{"compound": "Ru2Rh4In5Ga", "space_group": "I4mm", "system": "+3% uniaxial strain along [110]", "method": "r2SCAN+rVV10", "D(E) averaged from about 0.4 eV below to about 0.4 eV above E_F [states/eV per atom]": 0.390, "strain-induced change in total energy [meV atom⁻¹]": 6.606, "uniaxial stress σ (positive in tension) [GPa]": 4.285}
{"compound": "MgHg2ZnS4", "space_group": "I-42m, tetragonal", "method": "PET-OMAD-S (machine-learned potential)", "compression modulus [GPa]": 62}
{"compound": "TiZr3", "space_group": "Pmm2, orthorhombic", "method": "PBEsol+DMFT", "largest long-lived d-shell local moment in the paramagnetic state [μ_B]": 0.172, "largest unscreened (instantaneous) d-shell local moment [μ_B]": 1.648, "quasi-particle mass in units of the bare band mass": 1.068}
{"compound": "PdAg7", "space_group": "Fm-3m, cubic", "method": "SG4", "D(E) averaged from about 0.2 eV below to about 0.2 eV above E_F [states/eV per atom]": 0.244}
{"compound": "SrCaLi2Sn2", "space_group": "P-3m1, trigonal", "method": "r²SCAN", "heat of formation [eV atom⁻¹]": -0.60}
{"compound": "NaSr2InBr6", "space_group": "R3", "method": "PBEsol", "average electronic part of the relative permittivity": 3.365, "isotropically averaged refractive index n(λ → ∞)": 1.834, "double refraction (n_e − n_o)": -0.025}
{"compound": "HfTi3Ga2N2", "space_group": "P3m1, trigonal", "method": "r²SCAN", "density ρ [g/cm3]": 7.500, "nearest-neighbor distance averaged over all atoms [angstrom]": 2.276, "a [angstrom]": 3.056, "lattice constant c [angstrom]": 13.40, "⟨d⟩ from the Ti site to its 3 NNs [angstrom]": 2.091}
{"compound": "Mg3Y3ZnSi2", "space_group": "P-62m, hexagonal", "method": "PET-OMat-S (machine-learned potential)", "lowest q = 0 optical phonon frequency ν_opt (minus sign if imaginary) [1/cm]": 113.9}
{"compound": "Ga2Sb", "space_group": "P63/mmc", "system": "+2.4% uniaxial strain along [0001]", "method": "PBEsol", "D(E) averaged from about 0.2 eV below to about 0.2 eV above E_F [states/eV per atom]": 0.394, "uniaxial stress σ (positive in tension) [GPa]": 1.650}
{"compound": "MgFePt2", "space_group": "P4/mmm, tetragonal", "system": "(001)-plane biaxial strain: +0.5%", "method": "EAM (force field)", "remark": "doubtful: it relaxed to a cell whose proportions differ from the given one's by over 8%; without LO-TO splitting", "top zone-centre optical mode [1/cm]": 261}
{"compound": "Mo3AsP2", "space_group": "P-6m2, hexagonal", "method": "PBEsol", "intrinsic resistivity at 300 K [micro-ohm cm]": 12.3}
{"compound": "TaIrCu2", "space_group": "I4/mmm, tetragonal", "method": "PET-MAD-S 1.6 (machine-learned potential)", "Hill shear modulus [GPa]": 74.74, "VRH Young's modulus [GPa]": 200.1, "C11 [GPa]": 304.0, "C12 [GPa]": 237.9, "C13 [GPa]": 154.2, "C33 [GPa]": 227.8}
{"compound": "AuGa2AlAs4", "space_group": "I-42m, tetragonal", "method": "PET-OMAD-S (machine-learned potential)", "Hill shear modulus [GPa]": 15.42, "VRH Young's modulus [GPa]": 43.02, "C11 [GPa]": 74.66, "C12 [GPa]": 58.04, "C13 [GPa]": 64.78, "C33 [GPa]": 101.4}
{"compound": "Ag2In", "space_group": "Pmmn, orthorhombic", "method": "HSE06", "D(E) averaged from about 0.2 eV below to about 0.2 eV above E_F [states/eV per atom]": 0.247}
{"compound": "Be3CdZn3S7", "space_group": "R3m", "method": "PET-OMAD-S (machine-learned potential)", "lowest q = 0 optical phonon frequency ν_opt (minus sign if imaginary) [1/cm]": 33.92, "lattice thermal conductivity at 300 K, averaged over x, y and z [W/(m K)]": 12.09, "basal-plane (⊥ c) lattice thermal conductivity at T = 300 K [W/(m K)]": 14.01, "c-axis component of the lattice thermal conductivity tensor at 300 K [W/(m K)]": 8.258, "orientation-averaged phonon thermal conductivity at 300 K for isotopically pure material [W/(m K)]": 12.71}
{"compound": "Cs2Al2SeS3", "space_group": "Pm, monoclinic", "method": "PBEsol", "atomic volume [A^3/atom]": 34.2}
{"compound": "TiRh3In2", "space_group": "P4/mmm", "method": "HSE12s", "D(E) averaged from about 0.2 eV below to about 0.2 eV above E_F [states/eV per atom]": 0.293}
{"compound": "Mo4W3Al", "space_group": "Pmmm, orthorhombic", "method": "MACE-MPA-0 (machine-learned potential)", "Hill shear modulus [GPa]": 106.7, "VRH Young's modulus [GPa]": 284.6, "ν_H": 0.334, "speed of sound (longitudinal, polycrystalline) [km s⁻¹]": 5.803, "polycrystalline transverse sound velocity [km s⁻¹]": 2.898, "Debye temperature from elastic constants [K]": 386.4}
{"compound": "Ga4SeS3", "space_group": "Cm, monoclinic", "method": "r2SCAN+D3(BJ)", "directional harmonic mean hole mass ⟨1/m_h*⟩⁻¹ [m0]": 0.431}
{"compound": "LaYSbBi", "space_group": "Cm, monoclinic", "method": "AM05", "D(E) averaged from about 0.4 eV below to about 0.4 eV above E_F [states/eV per atom]": 0.190}
{"compound": "LaMo2Si2C", "space_group": "P4/mmm", "method": "r2SCAN+SOC", "D(E) averaged from about 0.2 eV below to about 0.2 eV above E_F [states/eV per atom]": 0.444}
{"compound": "Na2SnF6", "space_group": "P-31m, trigonal", "system": "lattice parameters set to Na2TiF6 values", "method": "r²SCAN", "lowest q = 0 optical phonon frequency ν_opt (minus sign if imaginary) [1/cm]": 63.37, "average electronic part of the relative permittivity": 1.988, "isotropically averaged refractive index n(λ → ∞)": 1.410, "double refraction (n_e − n_o)": -0.002}
{"compound": "2H-AgGaO2", "space_group": "P63/mmc", "method": "PET-OMAD-S+D3(BJ) (machine-learned potential)", "lattice thermal conductivity at 300 K, averaged over x, y and z [W/(m K)]": 22.36, "basal-plane (⊥ c) lattice thermal conductivity at T = 300 K [W/(m K)]": 22.42, "c-axis component of the lattice thermal conductivity tensor at 300 K [W/(m K)]": 22.22, "orientation-averaged phonon thermal conductivity at 300 K for isotopically pure material [W/(m K)]": 22.66}
{"compound": "AgCu2", "space_group": "P63/mmc", "method": "MACE-MPA-0 (machine-learned potential)", "heat of formation [eV atom⁻¹]": 0.11}
{"compound": "Sr2MnZnO2Te2", "space_group": "Cm", "method": "HSE06", "net magnetic moment μ [μB/atom]": 0.00}
{"compound": "Ga6AsP2Sb3", "space_group": "C2/m, monoclinic", "system": "lattice parameters set to In6AsP2Sb3 values", "method": "HSE06", "computed bandgap [eV]": 0.00}
{"compound": "PbB2GeO6", "space_group": "R-3, rhombohedral", "system": "lattice parameters set to CaB2GeO6 values", "method": "B3LYP", "remark": "without LO-TO splitting", "top zone-centre optical mode [1/cm]": 1308}
{"compound": "AgTaSe3", "space_group": "Cmcm, orthorhombic", "method": "PET-OMat-S (machine-learned potential)", "lowest q = 0 optical phonon frequency ν_opt (minus sign if imaginary) [1/cm]": 20.64}
{"compound": "SrNi2Si", "space_group": "R-3m", "method": "LDA", "remark": "without LO-TO splitting", "top zone-centre optical mode [1/cm]": 404}
{"compound": "CeSnO4", "space_group": "P4/mmm, tetragonal", "system": "(001)-plane biaxial strain: -4.5%", "method": "HSE06", "computed direct band gap [eV]": 2.490, "strain-induced change in total energy [meV atom⁻¹]": 81.83, "⟨σ_∥⟩ (tension positive) [GPa]": -25.76}
{"compound": "CuPbAsO4", "space_group": "P-1", "system": "-0.75% biaxial strain in the (001) plane", "method": "HSE06", "computed bandgap [eV]": 3.33}
{"compound": "BaSc2S2Se2", "space_group": "Cccm", "method": "PBEsol", "average electronic part of the relative permittivity": 5.700, "isotropically averaged refractive index n(λ → ∞)": 2.387}